First-principles data

r2SCAN meta-GGA gives monoclinic La4OsSi (P2_1/m, #11) a largest site-resolved magnetic moment of 0.17 μB, a magnetization of 0.00 T, a magnitude of the spin polarization at the Fermi level of 0.00 % and an energy change from FM to the most stable non-FM ordering of -6 meV per magnetic atom.
r2SCAN+U gives a (011) slab of triclinic SrCuO2(O2) (P-1, #2) a surface formation energy of 0.4 J/m².
r2SCAN meta-GGA predicts that monoclinic Li3CaGa2 (C2/m, #12) has a r2SCAN resistivity of a square wire of width 8 nm at room temperature, including any spin-orbit correction of 31.8 μΩ cm, an electron Drude lifetime τ_D at room temperature from r2SCAN, with spin–orbit correction if any of 9.5 fs, a phonon-limited resistivity at 77 K from the Ziman formula (r2SCAN, including any spin-orbit correction) of 7.35 μΩ cm, a ħω_p (r2SCAN, incl. any SOC correction) of 3.62 eV, a temperature coefficient of the phonon-limited resistivity at room temperature (r2SCAN, with any spin-orbit correction) of 0.358 % per K and a resistivity anisotropy ρ_max/ρ_min (r2SCAN, with any spin-orbit correction) of 3.45.
r2SCAN meta-GGA predicts that the (100) surface of Re3Fe13 (Amm2) has a surface formation energy of 2.7 J/m².
Meep, on r2SCAN predicts that orthorhombic Cu5Si2 (Cmcm, #63) has an extinction ratio of the wire grid at 365 nm of 25.2 dB and a WGP transmission T (λ = 365 nm) of 67 %.
DD-RSH-CAM with spin-orbit coupling predicts that inverse spinel zinc orthostannate (Imma, #74) has a computed excess of the smallest direct bandgap over the fundamental bandgap at the DD-RSH-CAM level of 0.00 eV.
HSE06 hybrid DFT predicts that NdB3O6 (C2/c) has a lattice thermal conductivity along the most conductive direction at room temperature from the Boltzmann transport equation with HSE06 of 8.83 W/mK.
r2SCAN+rVV10 predicts that scheelite-type potassium perrhenate has a shear modulus of 16 GPa and a Young's modulus (Y) of 40 GPa.
r2SCAN meta-GGA gives orthorhombic perovskite lanthanum gallate a max. principal κ_L (300 K, BTE, r2SCAN) of 5.27 W/mK.
r2SCAN meta-GGA gives monoclinic Ti5N2 (C2/c, #15) a B_0 of 183 GPa.
TASK predicts that tetragonal Ag2HgO2 (P4_32_12, #96) has a computed direct–fundamental bandgap difference (TASK) of 0.00 eV.
HSE06, with r2SCAN's spin-orbit correction predicts that zinc blende gallium(III) phosphide has a computed absorber energy bandgap (E_g) in the photodiode of 2.22 eV.
r2SCAN+rVV10 predicts that chalcopyrite MgSiAs2 (I-42d) has a shear modulus of 32 GPa and a Young's modulus (Y) of 82 GPa.
Boltzmann equation in r2SCAN+rVV10, with As's mass set to 31 gives monoclinic Mg2Sn2AsP3 (C2, #5) (temperature: 300, mass of: As, mass: 31.0) an off-diagonal share of the phonon thermal conductivity at room temperature from r2SCAN Boltzmann transport with one atomic species assigned a different mass of 0.53 %, a r2SCAN BTE 4ph share of heat-carrying phonon scattering at room temperature with mass substitution on one element of 8.3 %, a phonon mean free path at 50% cumulative lattice thermal conductivity at room temperature (BTE, r2SCAN, one element's mass changed) of 216.4 nm, a lattice thermal conductivity along the a axis at room temperature from the Boltzmann transport equation in r2SCAN with the atomic mass of one element changed of 17.62 W/mK, a b-axis lattice thermal conductivity at room temperature (BTE, r2SCAN) with the atomic mass of one element changed of 14.96 W/mK and a κ_L along c at room temperature (r2SCAN BTE, mass of one atomic species changed) of 15.36 W/mK.
r2SCAN, from the Fermi surface predicts that triclinic Co3Ge2Si (P1, #1) has an average plasma frequency ω_p of 0.92 eV.
r2SCAN+rVV10 gives trigonal LiHf3Se6 (P-31m, #162) a theoretical density of 7.27 g/cm³, an E_hull (compound itself excluded from the hull) of -1 meV/atom, a cohesive energy of the solid of 5.33 eV per atom and a Fermi-level density of states of 0.30 per eV per atom.
r2SCAN meta-GGA predicts that tetragonal Hf2ZnSb3 (P-4m2, #115) has a shear modulus of 55 GPa and a Young's modulus (Y) of 138 GPa.
r2SCAN meta-GGA gives orthorhombic Y2SiSe (Cmcm, #63) a magnetic moment per atom of 0.0 μ_B/atom.
r2SCAN meta-GGA gives tetragonal KNa2BN2 (I4/mmm, #139) a theoretical density of 2.26 g/cm³, an E_hull (compound itself excluded from the hull) of -36 meV/atom and a cohesive energy of the solid of 3.78 eV per atom.
r2SCAN+U+rVV10 gives tetragonal calcium superoxide (I4/mcm, #140) a formation energy per atom of -1.3 eV per atom.
Boltzmann equation in r2SCAN, with Be's mass set to 112.4 gives BeSnP2 (I-42d) (temperature: 300, mass of: Be, mass: 112.4) an orientation-averaged phonon thermal conductivity at room temperature from the Boltzmann transport equation using r²SCAN and a modified mass for one element of 50.30 W/mK, a maximum directional κ_L at room temperature from the r2SCAN phonon Boltzmann transport equation with one element's mass modified of 50.95 W/mK, a smallest principal component of the lattice thermal conductivity tensor at room temperature from the Boltzmann transport equation with r²SCAN and a modified mass for one element of 49.00 W/mK, a lattice thermal conductivity anisotropy κ_max/κ_min at room temperature with one element's mass changed (BTE, r2SCAN) of 1.04, an orientationally averaged lattice thermal conductivity κ_l at room temperature with monoisotopic elements and mass substitution on one species (Peierls–Boltzmann equation, r2SCAN) of 59.36 W/mK and a mean fractional linewidth ⟨Γ/ω⟩ at room temperature from the phonon BTE (r2SCAN, one element assigned a different mass) of 0.25 %.
a learned potential, harmonic, on a structure that the potential relaxed and DFT didn't gives Y5Ir4Si10 (P4/mbm) a lowest zone-center optical phonon frequency (MLIP, imaginary shown as negative) of 49 cm^-1, a MLIP highest zone-center phonon frequency without the non-analytical correction of 448 cm^-1, a lowest cell-doubling zone-boundary phonon frequency (MLIP, imaginary modes shown as negative) of 35 cm^-1, a MLIP minimum phonon frequency ω_min (negative if imaginary, otherwise 0) of 0 cm^-1, a phonon ω_max (MLIP) of 457 cm^-1 and an average phonon frequency from a machine-learning interatomic potential of 218 cm^-1.
the Boltzmann equation for a metal (r2SCAN, scaled by Ziman's formula, with PBEsol's spin-orbit correction) gives V2SnC MAX phase a phonon-limited resistivity at 77 K from the Ziman formula (r2SCAN, including any spin-orbit correction) of 2.65 μΩ cm.
HSE06 hybrid DFT gives beta-TaON (P21/c) an electronic part of the relative permittivity (ε_el) of 7.14, a lowest optical phonon frequency at Γ of 132 cm^-1 and a frequency of the highest optical mode at the Γ point (LO–TO splitting included) of 857 cm^-1.